crystal & symmetry & theory & average volume per atom [Å^3/atom] \\
\hline
CdAgAsO$_{4}$ & Cmcm, #63 & GGA-PBEsol & 13.4 \\